Calculated properties

Si(111) covered by 1 ML F (one per top Si atom), etch step (*Si)SiF3 + HF(g) → *SiH + SiF4(g) (HF breaking the last Si-Si back bond; once the site has reacted with 2 F2), in-plane supercell area: 1.15 nm2; transition-state theory on HSE06-D3(BJ)//r²SCAN+rVV10 (remark: r2SCAN+rVV10 missed its lab check on barriers; a lower path may exist; an adsorbed atom starts beneath the surface); lg(r/s⁻¹) per free surface site at 25 °C, starting from the gas at a pressure of 1 Torr: -22.1; lg(r/s⁻¹) per free surface site at 250 °C, starting from the gas at a pressure of 1 Torr: -11.5; lg(r/s⁻¹) per free surface site at 600 °C, starting from the gas at a pressure of 1 Torr: -5.7
(101) surface of α-cristobalite SiO₂ with 4.9 fluorine atoms per square nanometer, etch step (*O)2SiF2 + CF2(g) → (*O)SiF2-CF2-*O (CF2 inserting into the Si-O back bond; once the site has reacted with 1 HF), lateral cell size: 1.63 nm²; transition-state theory on HSE06-D3(BJ)//r²SCAN+rVV10 (remark: r2SCAN+rVV10 missed its lab check on barriers); log10 of the rate of passage through the TS in s⁻¹ per free site from the gas-phase reactant at 1 Torr and 25 °C: -6.6; log10 of the rate of passage through the TS in s⁻¹ per free site from the gas-phase reactant at 1 Torr and 250 °C: -3.5; log10 of the rate of passage through the TS in s⁻¹ per free site from the gas-phase reactant at 1 Torr and 600 °C: -1.7; log10 of the rate constant in s⁻¹ for reaction from the adsorbed state at 25 °C: 1.2; log10 of the rate constant in s⁻¹ for reaction from the adsorbed state at 250 °C: 5.1
clean Ge(001)-2×1, with its top layer of Si, reaction Ge2H6(g) → GeH3* + GeH3* (dissociative adsorption; the two halves go to facing atoms of two dimer rows) at whichever two nearby dimer atoms give the lowest path (bare Si and bare Si), 2.56 nm² cell; transition-state theory on HSE06-D3(BJ)//r²SCAN+rVV10 (remark: r2SCAN+rVV10 missed its lab check on barriers; a state with two lone dangling bonds may have a lower, spin-polarized form); log rate (base 10, s⁻¹ per free site) with the gas at 1 Torr as the initial state, at 300 °C: 3.7; log rate (base 10, s⁻¹ per free site) with the gas at 1 Torr as the initial state, at 400 °C: 3.4; log rate (base 10, s⁻¹ per free site) with the gas at 1 Torr as the initial state, at 500 °C: 3.2; log10 of the rate constant in s⁻¹ from the adsorbed state at 300 °C: 7.5; log10 of the rate constant in s⁻¹ from the adsorbed state at 400 °C: 8.2; log10 of the rate constant in s⁻¹ from the adsorbed state at 500 °C: 8.8